DFT results

At the r²SCAN+rVV10 level, Si37.9O34.8N27.3 glass (remark: a learned potential made the glass) shows a dens. of 2.719 g/cm^3, a Young's modulus of 157 GPa, an average cation coordination of 4.00, a bond length (mean) of 1.687 angstrom and a formation energy E_f of -2.01 eV per atom.
At the r2SCAN level, amorphous Si43Ta37La20 oxynitride with 40% N (remark: a learned potential made the glass) shows a computed gap with tail states of 2.62 eV.
At the r2SCAN level, Al-doped HfO2 glass (21 cation % Al) (remark: a learned potential made the glass) shows a static k value of 16.1.
According to r²SCAN with HSE06's shift, Si18.9Y14.7B8.4O29N29 glass (remark: a learned potential made the glass) has a computed Eg (Tauc) of 4.21 eV and a n(633 nm) of 1.981.
At the r²SCAN with HSE06's shift level, amorphous Si62K29B9 oxide (remark: a learned potential made the glass) shows a computed Eg (Tauc) of 6.45 eV and a n(633 nm) of 1.476.
According to r²SCAN with HSE06's shift, amorphous Ge11Si6Te65S18 (remark: a learned potential made the glass; this method failed a lab check: Tauc gap, between like materials) has a computed Eg (Tauc) of 0.683 eV.
According to r²SCAN with HSE06's shift, amorphous P15S72Se13 (remark: a learned potential made the glass) has a n(1550 nm) of 2.186.
According to r²SCAN with HSE06's shift, B-doped SiO2 glass (7 cation % B) (remark: a learned potential made the glass) has a computed Eg (Tauc) of 8.23 eV and a n(633 nm) of 1.457.